DFT results

r2SCAN gives a Ga atom (bonded to 4 O; to 5 O without the defect; 2.49 Å from the defect) at an O vacancy holding two H (charge 0; as two H on metals; the missing O was bonded to 2 Ga and 1 Zn; nearest metals Ga at 1.9 Å, Zn at 2.1 Å, Ga at 2.5 Å, Ga at 3.1 Å and Zn at 3.4 Å) in amorphous InGaZnO4 (remark: such values missed their lab check; a learned potential made the glass) a ⁷¹Ga C_Q of 9.8 MHz and an electric field gradient asymmetry parameter of 0.61.

HSE06 on r2SCAN geometries predicts that a Ga atom (bonded to 4 O at 1.83 to 1.89 Å) in amorphous Ga2O3 (defect-free, quenched sample 4) (remark: such values missed their lab check; a learned potential made the glass; the sign means little, as η is near 1) has a ⁷¹Ga C_Q of 10.6 MHz.